formula & symmetry & system & experiment & theory & result \\
\hline
rhombohedral Sn3Si5 & #160 & - & - & GFN1-xTB (tight binding) & arithmetic mean of the Voigt and Reuss shear moduli 26.02 GPa; Young's modulus E in the Hill approximation 68.99 GPa; elastic tensor component C11 98.36 GPa; elastic tensor component C12 44.15 GPa; elastic tensor component C13 46.36 GPa; elastic tensor component C33 128.3 GPa \\
BaCuGaH6 & F-43m & - & - & PET-OMat-S (machine-learned potential) & arithmetic mean of the Voigt and Reuss shear moduli 21.04 GPa; Young's modulus E in the Hill approximation 55.89 GPa; elastic tensor component C11 64.91 GPa; elastic tensor component C12 48.72 GPa; elastic tensor component C44 39.03 GPa \\
orthorhombic Cd3MgZnSeTe4 & #21 & - & - & PET-OMat-S (machine-learned potential) & arithmetic mean of the Voigt and Reuss shear moduli 14.79 GPa; Young's modulus E in the Hill approximation 39.22 GPa; ν (Hill average) 0.326; longitudinal acoustic velocity (polycrystalline average) 3.359 km/s; polycrystalline transverse sound velocity 1.707 km/s; Debye temperature from elastic constants 177.1 K \\
hexagonal TaCrN2 & #174 & - & - & PET-OMat-S (machine-learned potential) & arithmetic mean of the Voigt and Reuss shear moduli 103.2 GPa; Young's modulus E in the Hill approximation 275.0 GPa; elastic tensor component C11 394.8 GPa; elastic tensor component C12 237.5 GPa; elastic tensor component C13 178.0 GPa; elastic tensor component C33 496.7 GPa \\
trigonal W2MoCrN4 & #164 & - & - & MACE-MPA-0 (machine-learned potential) & arithmetic mean of the Voigt and Reuss shear moduli 185.9 GPa; Young's modulus E in the Hill approximation 484.3 GPa; elastic tensor component C11 628.2 GPa; elastic tensor component C12 304.4 GPa; elastic tensor component C13 256.0 GPa; elastic tensor component C33 800.4 GPa \\
trigonal Cd3HgS3Se & #156 & - & - & Stillinger-Weber (force field) & arithmetic mean of the Voigt and Reuss shear moduli 34.22 GPa; Young's modulus E in the Hill approximation 86.08 GPa; elastic tensor component C11 106.8 GPa; elastic tensor component C12 36.26 GPa; elastic tensor component C13 33.47 GPa; elastic tensor component C33 112.8 GPa \\
monoclinic CoNi3Ge2Si2 & #6 & - & - & PET-OMat-S (machine-learned potential) & arithmetic mean of the Voigt and Reuss shear moduli 64.53 GPa; Young's modulus E in the Hill approximation 170.3 GPa; ν (Hill average) 0.319; longitudinal acoustic velocity (polycrystalline average) 5.851 km/s; polycrystalline transverse sound velocity 3.015 km/s; Debye temperature from elastic constants 430.1 K \\
GaP & - & on the lattice of InP & unstrained GaP (zincblende, F-43m): shear modulus = 58 GPa (isotropic polycrystal average), Young's modulus = 142.9 GPa (isotropic polycrystal average), Poisson's ratio = 0.307 & PBE & arithmetic mean of the Voigt and Reuss shear moduli 32.44 GPa; Young's modulus E in the Hill approximation 61.45 GPa; elastic tensor component C11 58.42 GPa; elastic tensor component C12 -1.43 GPa; elastic tensor component C44 34.24 GPa; ν (Hill average) -0.053 \\